Simulation summary

transition-state theory on ωB97M(2)//PBE0-D3(BJ) predicts that the gas-phase reaction GaH2(NHtBu) → GaH + tBuNH2 (remark: not checked against measurements) has a log10 of the high-pressure-limit unimolecular rate constant k∞ in s⁻¹ at 200 °C of -14.4, a log10 of the high-pressure-limit unimolecular rate constant k∞ in s⁻¹ at 300 °C of -9.5 and a log10 of the high-pressure-limit unimolecular rate constant k∞ in s⁻¹ at 400 °C of -6.1.

LDA + Landauer transport predicts that about 10 Å of melt-quenched Ti2ON sandwiched between fcc Cu(111) contacts (the lowest in energy of 3 small samples, listed from the bottom up, close-packed rows parallel, the two leads aligned) (remark: the same calculation in r2SCAN missed its lab check on sharp joins of pure metals; a learned potential made the glass; its magnetic state is unsure) has an ASR (area-specific resistance) of 3.38 fΩ m², a 1 − T̄ (T̄ = mean electron transmission probability) of 79.0 % and an area-normalized Landauer conductance of 0.2336 ×10¹⁵ S/m².

GGA-PBEsol predicts that P42/nmc tetragonal HfO2, Y on 12.5% of cation sites, compensating O vacancies on 3.12% of O sites (stress-free, one quasi-random Hf28Y4O62 cell) (remark: the same calculation in r2SCAN+rVV10 missed its lab check; the tetragonal cell is distorted, and is tetragonal only on average; the cell is held, and may deform if free) has a tr(ε^S)/3 (static, relative) of 30.1, a minimum principal value of the static relative permittivity tensor at fixed strain of 27.9, an intermediate principal value of the clamped static dielectric tensor of 30.4 and a maximum principal static dielectric constant, strain-clamped of 31.9.

HSE06-D3//r2SCAN+rVV10 gives Nb(NMe2)5 adsorbed on α-cristobalite SiO2(101) with 4.9 single silanols per nm² (coverage 0.61 per nm², intact) (remark: the same calculation in r2SCAN+rVV10 missed its lab check) an adsorption energy (negative if bound) of -0.96 eV.

rev-vdW-DF2 gives one substitutional chlorine atom on the molybdenum sublattice 2.3 Å beneath the Mo/Si-terminated (110) facet of tetragonal-phase MoSi2 (Cl relaxes off the site) (remark: a host atom moved far off its site; metastable, as a structure with a displaced host atom lies over 1 eV lower) a vertical offset of Cl above the highest atoms of the clean substrate of -2.21 Å, a deviation of the chlorine atom from the regular lattice position of 1.08 Å, a shortest d(Cl–Si) of 2.37 Å, a shortest d(Cl–Mo) of 2.47 Å, an AIM atomic charge q_Cl of -0.73 e and a maximum host-atom displacement of 1.35 Å.

r2SCAN on r2SCAN+rVV10 geometries predicts that an Al atom (in C3H10AlN; bonded to H and N, and to Co and Si of the surface) of reacted AlH3(NMe3) (split into C3H11AlN (on Co and Si) and H (on Co)) on pristine CoSi2(111) terminated by a complete Si–Co–Si triple layer (coverage 0.91 per nm²) (remark: other products may be lower) has a Q_Bader of Al (ground state) of 2.09 e, a final-state partial charge on Al from Bader analysis, including the charge of the core hole of 1.32 e and a screening electrons gained by the adsorbate with the core hole (Bader count, which overstates charge transfer) of 1.49.

r2SCAN-D4/SMD//B3LYP-D4 with 12 explicit outer waters gives the aqueous equilibrium [CdCl2(H2O)4] ⇌ [CdCl2(OH)(H2O)2]⁻ + H2O + H⁺ (remark: the same calculation in ωB97M-V/SMD missed its lab check; the method's mean absolute error on like measurements is 2.6 log units) a pKa value at 25 °C of 6.6.

r2SCAN meta-GGA predicts that a Si dangling bond with mixed back-bonding (two O, one Si) near SiO2-covered Si(001), model 2 (0.9 Å into the amorphous SiO2 from interface 1, total charge 0, reaction: Si• + HF → Si-F + H) (remark: one path at one site in one model; the released atom ends up bonded, not free; an end point may not be fully relaxed; not checked against measurements) has an initial-state energy on the reaction path, measured from the bare neutral dangling bond and isolated HF of -0.31 eV and an E(separated products) − E(separated reactants) of -0.55 eV.

DFT-LDA gives P42/nmc tetragonal Hf0.5Zr0.5O2, Er on 18.8% of cation sites, compensating O vacancies on 4.69% of O sites (stress-free, one quasi-random Hf13Zr13Er6O61 cell) (remark: the same calculation in r2SCAN+rVV10 missed its lab check; the tetragonal cell is distorted, and is tetragonal only on average; nearer to cubic than to tetragonal) a tr(ε^S)/3 (static, relative) of 27.7, a minimum principal value of the static relative permittivity tensor at fixed strain of 25.2, an intermediate principal value of the clamped static dielectric tensor of 27.1 and a maximum principal static dielectric constant, strain-clamped of 30.8.

B2GP-PLYP-D3(BJ)//ωB97X-D3(BJ) predicts that the MoCl3⁺ + Cl + 2e⁻ channel in electron ionization of gaseous MoCl4 (remark: not checked against measurements) has a 0 K thermochemical threshold energy of 12.34 eV.

DD-PBE0 gives interstitial F in amorphous InGaZnO4 (at a site where it rests at charge -1 as a fluoride ion, with F bonded to In at 2.12 Å, Zn at 2.23 Å, In at 2.28 Å, Fermi level at the conduction band minimum, against ½F2) (remark: a learned potential made the glass; not checked against measurements; one site in one model; includes a lasting rearrangement of the glass) a defect formation energy E^f[X^q] for q = -1 of -3.72 eV.

r2SCAN meta-GGA predicts that an O atom (bonded to 1 In, 1 Ga and 2 Zn; 3.05 Å from the defect) at an O vacancy holding one H (charge -1; as H on metal; the missing O was bonded to 1 In and 2 Zn; nearest metals Zn at 1.8 Å, In at 2.1 Å, Zn at 2.8 Å, Zn at 2.8 Å and Zn at 3.0 Å) in amorphous oxide with a metal composition of In:Ga:Zn = 1:3:6 (remark: not checked against measurements; a learned potential made the glass; it may ionize in a larger cell; metals trap two of the electrons, and in HSE06 such forms are almost never as stable as charge +1; without the cell's charged background, about 0.2 eV higher per unit of positive charge; with the core hole its sign may differ) has an O 1s binding energy shift without final-state effects, relative to the O average in the defect-free film of -0.13 eV and an O 1s binding energy shift without final-state effects, relative to the same atom in the absence of the defect of -0.11 eV.

CCSD(T)//ωB97X-D3(BJ) gives the MoBr2⁺ + Br + 2e⁻ channel in electron ionization of gaseous MoBr3 (remark: not checked against measurements) a 0 K thermochemical threshold energy of 11.71 eV.

RPBE predicts that Cu substituting for Co at the coincidence interface of Si-terminated CoSi2(111) with N-terminated WC-type TaN(0001) (one solute atom per 0.86 nm², matched at 7:12 surface cells, rotated by 10.9°, TaN strained by -2.2% and -2.2%) (remark: the same calculation in r2SCAN missed its lab check; an idealized interface, with no sites tried inside the TaN; a lower structure may exist; the clean interface may be only metastable; the conductor would break within itself first; the fracture surfaces are metastable) has a solute-induced change in the work of separation per solute atom in the Rice-Wang model, solute on the CoSi2 side after fracture (negative = embrittling) of -0.25 eV.

r2SCAN meta-GGA predicts that manganese on a gallium site at an I2-type (0001) stacking fault in GaN [P6_3mc, no. 186] (charge -1) has a magnetic moment of Mn at the site nearest the fault plane of 4.29 μB and a magnetic moment of Mn far from the fault of 4.32 μB.

a collision-limit estimate on CCSD(T)//PBE0-D3(BJ) predicts that the gas-phase reaction BH2(SiH3) → BH(SiH3) + H (remark: not checked against measurements) has a maximum possible log10 k∞ at 200 °C, k∞ in s⁻¹ of -29.9, a maximum possible log10 k∞ at 300 °C, k∞ in s⁻¹ of -21.7 and a maximum possible log10 k∞ at 400 °C, k∞ in s⁻¹ of -16.0.